Calculated properties

## monoclinic O2Zr (P21/c), defect pair of nitrogen incorporated on the oxygen sublattice and silicon incorporated on the zirconium sublattice (NO–SiZr), charge 0, spin 1/2, on the O site with 4 Zr at a mean 2.21 Å, about C1 symmetry, nucleus: O with 3 Zr at 2.07 to 2.17 Å, 2.41 Å from the atom with the most spin
DFT-HSE06 results
remark: this charge is never the stable one
¹⁷O A-tensor eigenvalue of smallest magnitude: -23.3 MHz
principal component of A(¹⁷O) with the second-largest magnitude: -23.6 MHz
¹⁷O A-tensor eigenvalue of largest magnitude: -91.6 MHz
core-polarisation term of the isotropic ¹⁷O HFCC: 19.1 MHz

## α-Al2O3, defect pair of gallium incorporated on the aluminum sublattice and gallium incorporated on the aluminum sublattice (GaAl–GaAl), charge -1, spin 1/2, about C1 symmetry, nucleus: O with 3 Al at 1.81 to 1.93 Å, 2.27 Å from the atom with the most spin
DFT-HSE06 results
remark: this charge is never the stable one
¹⁷O A-tensor eigenvalue of smallest magnitude: -53.2 MHz
principal component of A(¹⁷O) with the second-largest magnitude: -53.3 MHz
¹⁷O A-tensor eigenvalue of largest magnitude: -70.7 MHz
core-polarisation term of the isotropic ¹⁷O HFCC: 3.65 MHz

## HfO4Si (I41/amd), manganese incorporated on the hafnium sublattice (MnHf), charge 0, spin 3/2, about C2v symmetry, nucleus: O with 1 Si at 1.65 Å, 1 Mn at 1.92 Å and 1 Hf at 2.37 Å, 1.92 Å from the atom with the most spin, mean of 2 alike
DFT-HSE06 results
¹⁷O A-tensor eigenvalue of smallest magnitude: 1.14 MHz
principal component of A(¹⁷O) with the second-largest magnitude: -1.94 MHz
¹⁷O A-tensor eigenvalue of largest magnitude: 9.16 MHz
core-polarisation term of the isotropic ¹⁷O HFCC: -0.62 MHz

## α-quartz O2Si (P3221), defect pair of zirconium incorporated on the silicon sublattice and a lithium interstitial (Zr_Si–Li_i), charge 0, spin 1/2, about C2 symmetry, nucleus: O with 1 Si at 1.58 Å, 1 Li at 1.82 Å and 1 Zr at 2.08 Å, 2.08 Å from the atom with the most spin, mean of 2 alike
DFT-HSE06 results
¹⁷O A-tensor eigenvalue of smallest magnitude: -1.01 MHz
principal component of A(¹⁷O) with the second-largest magnitude: -2.08 MHz
¹⁷O A-tensor eigenvalue of largest magnitude: -14.8 MHz
core-polarisation term of the isotropic ¹⁷O HFCC: 2.50 MHz

## monoclinic HfO2 (P21/c), vanadium incorporated on the hafnium sublattice, charge 0, spin 1/2, about C1 symmetry, nucleus: O with 1 V at 1.88 Å and 2 Hf at 2.10 to 2.17 Å, 1.88 Å from the atom with the most spin
DFT-HSE06 results
¹⁷O A-tensor eigenvalue of smallest magnitude: -3.54 MHz
principal component of A(¹⁷O) with the second-largest magnitude: 8.77 MHz
¹⁷O A-tensor eigenvalue of largest magnitude: 13.2 MHz
core-polarisation term of the isotropic ¹⁷O HFCC: -2.02 MHz

## rutile GeO2, defect pair of aluminum incorporated on the germanium sublattice and a vacant oxygen site (AlGe–VO), charge 0, spin 1/2, about C2v symmetry, nucleus: O with 3 Ge at 1.87 to 1.93 Å, 1.87 Å from the atom with the most spin
DFT-HSE06 results
remark: this charge is never the stable one
¹⁷O A-tensor eigenvalue of smallest magnitude: -147 MHz
principal component of A(¹⁷O) with the second-largest magnitude: -149 MHz
¹⁷O A-tensor eigenvalue of largest magnitude: -197 MHz
core-polarisation term of the isotropic ¹⁷O HFCC: 9.53 MHz

## beta-Ga2O3 (C2/m), defect pair of fluorine incorporated on the oxygen sublattice and lithium incorporated on the gallium sublattice (FO–LiGa), charge +1, spin 1, on the Ga site with 4 O at a mean 1.84 Å and the O site with 3 Ga at a mean 1.91 Å, about Cs symmetry, nucleus: O with 2 Ga at 1.89 to 2.01 Å and 1 Li at 1.93 Å, with the most spin, mean of 2 alike
DFT-HSE06 results
¹⁷O A-tensor eigenvalue of smallest magnitude: 31.6 MHz
principal component of A(¹⁷O) with the second-largest magnitude: 32.7 MHz
¹⁷O A-tensor eigenvalue of largest magnitude: -156 MHz
core-polarisation term of the isotropic ¹⁷O HFCC: 53.5 MHz

## HfZrO4 (Pc), La on Hf's site next to W on Hf's site, polar orthorhombic phase, Hf and Zr in alternate (001) planes, charge -1, spin 1, about C1 symmetry, nucleus: O with 1 W at 2.07 Å, 1 Hf at 2.14 Å and 1 Zr at 2.15 Å, 2.07 Å from the atom with the most spin
DFT-HSE06 results
¹⁷O A-tensor eigenvalue of smallest magnitude: 0.64 MHz
principal component of A(¹⁷O) with the second-largest magnitude: -1.04 MHz
¹⁷O A-tensor eigenvalue of largest magnitude: 5.94 MHz
core-polarisation term of the isotropic ¹⁷O HFCC: 1.20 MHz

## cubic O3Y2, defect pair of silicon incorporated on the yttrium sublattice and zirconium incorporated on the yttrium sublattice (SiY–ZrY), charge +1, spin 1/2, on the Y site with 6 O at a mean 2.28 Å and the Y site with 6 O at a mean 2.28 Å, about C1 symmetry, nucleus: O with 1 Zr at 2.14 Å and 3 Y at 2.29 to 2.36 Å, 2.14 Å from the atom with the most spin
DFT-HSE06 results
remark: this charge is never the stable one
¹⁷O A-tensor eigenvalue of smallest magnitude: -6.89 MHz
principal component of A(¹⁷O) with the second-largest magnitude: -7.02 MHz
¹⁷O A-tensor eigenvalue of largest magnitude: -14.8 MHz
core-polarisation term of the isotropic ¹⁷O HFCC: 1.40 MHz

## MgO (Fm-3m), lithium incorporated on the magnesium sublattice (LiMg), charge +1, spin 1, about Cs symmetry, nucleus: O with 6 Mg at 2.08 to 2.14 Å, 2.96 Å from the atom with the most spin, mean of 2 alike
DFT-HSE06 results
remark: HSE06, which gave the structure, may spread the hole too far
¹⁷O A-tensor eigenvalue of smallest magnitude: 2.01 MHz
principal component of A(¹⁷O) with the second-largest magnitude: 2.04 MHz
¹⁷O A-tensor eigenvalue of largest magnitude: -6.95 MHz
core-polarisation term of the isotropic ¹⁷O HFCC: 2.44 MHz

## ZrSiO4 (I41/amd), La on Zr's site, charge +1, spin 1, about C1 symmetry, nucleus: O with 1 Si at 1.60 Å, 1 Zr at 2.14 Å and 1 La at 2.44 Å, 2.43 Å from the atom with the most spin
DFT-HSE06 results
remark: the defect's images may have set the spin's place
¹⁷O A-tensor eigenvalue of smallest magnitude: 4.69 MHz
principal component of A(¹⁷O) with the second-largest magnitude: 4.87 MHz
¹⁷O A-tensor eigenvalue of largest magnitude: -17.3 MHz
core-polarisation term of the isotropic ¹⁷O HFCC: 6.16 MHz